DFT results

DFT (LDA) gives Ba4I7Cl in Pm an average distance d_avg from Cl to the 12 nearest atoms of 3.685 angstrom and an average distance d_avg from I to the 12 nearest atoms of 3.837 angstrom.